Calculated properties

[PET-MAD-S 1.6 (machine-learned potential)] MgCu₂SiSeTe₃ (Cm), under biaxial strain of +1.5% in the (001) plane: lowest optical phonon at the zone centre (negative if imaginary) = 55.22 cm⁻¹
[MN15] Zr2Pt2GeSn (R3m), on the lattice of Ti2Pt2GeSn: theoretical band gap = 2.67 eV
[GGA-PBEsol] Cu₂NiAl₃ (P4/mmm): lowest optical phonon at the zone centre (negative if imaginary) = 121.8 cm⁻¹, resistivity from phonons at 300 K (in the basal plane) = 7.712 μΩ cm, resistivity from phonons at 300 K (along c) = 8.611 μΩ cm, electron-phonon coupling constant λ = 0.299, electrons' mean free path at 300 K = 19.12 nm
[r2SCAN-L] ZrNi₆Al (P4/mmm) (remark: doubtful: it includes the strain energy of another functional's geometry): energy of formation = -0.43 eV/atom